Computed values

Crystal; Space group; System; Method; Band gap in PBE [eV]
strontium indium germanide (SrIn3Ge); I4mm; compare: mixture; GGA-PBE; 0.00